A Si dangling bond (backed by two Si and one Ge, a centre of the Pb family) near the interface of SiO2 on Si0.5Ge0.5(001) coherently strained to Si (0.9 Å into the Si0.5Ge0.5 from interface 1, total charge 0, reaction: Si• + HCl → Si-Cl + H) was studied in HSE06 (remark: one path at one site in one model; the released atom ends up bonded, not free; not checked against measurements), where its EIS relative to neutral DB + HCl(g) equals 0.58 eV.